Simulation summary

RhSi in P213, B20 structure, in shear on (001) along [100], other stresses relaxed by PBEsol (remark: not checked against measurements) → engineering shear strain at the peak stress 15.8 %
trigonal N4Si3 in P31c, α-Si3N4-type, shear system (0001)[11-20], remaining stresses relaxed to zero by RPBE (remark: not checked against measurements; the indices depend on the axes' setting, which may be turned 180° about c from the usual one) → engineering shear strain at the peak stress 35 %
P in Cmce, black-phosphorus-type structure, axes a < c < b, in shear on (010) along [101], other stresses relaxed by rev-vdW-DF2 (remark: not checked against measurements) → engineering shear strain at the peak stress 13.2 %
orthorhombic PdSi in Pnma, MnP prototype, b < a < c setting, pure shear stress on (001) along [010], other strains free to relax by r2SCAN (remark: not checked against measurements; the structure may change to another form before the highest stress; in r2SCAN an instability sets in before the peak) → engineering shear strain at the peak stress 26.6 %
orthorhombic HfSi2 in Cmcm, C49 phase (c < a < b setting), (010)[001] shear, remaining stress components relaxed to zero by r2SCAN (remark: not checked against measurements) → engineering shear strain at the peak stress 17.5 %